{"compound": "NaFeS2O8", "space_group": "C2/m, #12", "system": "ruthenium atom occupying an iron lattice site, substitution level 1/4", "method": "DFT-r2SCAN", "remark": "not the ground state; doubtful", "substitutional energy [eV]": 2.42}
{"compound": "Ga3NPSb", "space_group": "Imm2", "system": "(100) surface, 3.7 Å film", "method": "DFT (LDA)", "near-Fermi-level density of states (DOS, window half-width ≈ 0.2 eV) [states/eV per atom]": 0.147}
{"compound": "PtCu3Al3", "space_group": "R3m, #160", "system": "zinc atom occupying an aluminum lattice site (next to 9 Al and 3 Pt), substitution level 1/12", "method": "DFT-r2SCAN", "near-Fermi-level density of states (DOS, window half-width ≈ 0.4 eV) [states/eV per atom]": 0.322}
{"compound": "FeCo4Ni2", "space_group": "R3m, #160", "system": "(11-20) slab, 3.7 Å slab", "method": "DFT-r2SCAN", "work function [eV]": 4.19}
{"compound": "Zr2InSn", "space_group": "P4/mmm, #123", "system": "neutral tin-on-indium antisite defect, pure-element reservoirs, 32-atom supercell", "method": "PET-OMAD-S (machine-learned potential)", "formation enthalpy [eV]": -0.11}
{"compound": "La8SnSb3Te4", "space_group": "R-3m, #166", "system": "neutral tellurium vacancy (site 1 of 2), pure-element reservoirs, 32-atom supercell", "method": "MS1", "remark": "doubtful: it includes the strain energy of another functional's geometry", "formation enthalpy [eV]": 4.20}
{"compound": "TiNi8", "space_group": "I4/mmm, #139", "method": "SOGGA", "near-Fermi-level density of states (DOS, window half-width ≈ 0.4 eV) [states/eV per atom]": 1.299, "spin polarization near the Fermi level [%]": -28.04, "largest on-site spin moment [μ_B]": 0.303}
{"compound": "RuNi4", "space_group": "Immm", "system": "(010) surface, 3.5 Å film", "method": "PBEsol+DMFT", "largest persistent d-electron local moment in the paramagnet [μ_B]": 0.409, "instantaneous d-shell moment (maximum over sites) [μ_B]": 1.625, "effective mass enhancement": 2.298}